At the PET-MAD-S 1.6 (machine-learned potential) level, ordered Al0.25In0.75P0.75Sb0.25 (Pm, #6) (uniaxial strain ε = -1.2% along [100]) shows a strain-induced change in total energy of 0.616 meV/atom and a uniaxial stress (tension positive) of -0.623 GPa.

According to PBEsol, ZnAg2Ti (I4/mmm, #139) has a formation energy per atom of -0.04 eV per atom.

At the PBEsol level, NiPt2Au9 (C2/m) (+3% biaxial strain in the (001) plane, other dimensions held) (remark: without LO-TO splitting) shows a highest optical phonon frequency at Γ of 168 1/cm.

According to LDA, PdHfGe (F-43m, #216) has a calculated minimum direct energy gap of 1.480 eV.